Computed values

[r2SCAN meta-GGA] monolayer of MoS2, then modified (S replaced by 2 O: 11.5 per nm²), recoil ejection of MoO4 from the surface, MoO4 with its shared ligands kicked outward normal to the surface, its Mo bonded to 2 surface O atoms and its O atoms making 3 bonds to surface Mo, Mo 1.85 Å under the uppermost atom, 1.40 nm², 0 K: pre-kick mean Mo-O bond length to the surface = 2.17 angstrom, pre-kick mean O-Mo bond length to the surface = 1.88 angstrom, mean r(Mo-O) in the group before the kick = 1.92 angstrom, total Bader charge of the group before recoil = -0.86 e, Bader charge on the kicked Mo atom before the kick = 2.43 e, avg. Bader charge (bonded Mo neighbors, pre-kick) = 2.14 e